{"compound": "monoclinic Na2Ca(O2)2", "space_group": "C2/c", "method": "r²SCAN", "self-trapping energy E_ST of a hole [eV]": 1.24, "depth of the hole polaron level [eV]": 2.83}